Calculated properties

DFT-LDA run on neodymium copper oxide (Nd2CuO4) (space group I4/mmm) finished: net spin moment = 0.80 Bohr magnetons per atom